First-principles data

| compound | case | method | remark | result |
|---|---|---|---|---|
| the aqueous cleavage of the Sn-O bond of Sn(OH)3-OSn(OH)3 (a cluster model of SnO2) by HO2⁻ (keeping its O-O bond) | 3 further explicit waters, etchant at 1 mol/L, a path on which the metal first binds the new group | ωB97M-V/SMD//B3LYP-D4 | this method missed its lab check; the metal has fewer neighbors than in many solids, so may react far more easily than its film; the metal may hold too few waters; ωB97M-V's barriers on metals are below measured ones; forms with a further bridge, which can be much lower, were left out | Gibbs free energy barrier at 25 °C (largest rise from the reactants or any preceding minimum) 38.1 kJ/mol; log10 of the Eyring rate constant per bond (s⁻¹) at 25 °C and 1 M etchant 6.1 |
| Σ73 (11 5 0)[001] symmetric tilt grain boundary in bcc W | - | PBEsol | not checked against measurements | work of separation into two free surfaces 5.24 J/m² |